{"compound": "VPdNi", "space_group": "P-6m2", "method": "r2SCAN+rVV10", "electronic DOS in a window of about ±0.2 eV centered on the Fermi energy [states/eV per atom]": 0.712, "⟨vF⟩ [10⁵ m/s]": 4.265}
{"compound": "MoNb6Pd", "space_group": "I4/mmm", "method": "TM", "average volume per atom [Å³/atom]": 17}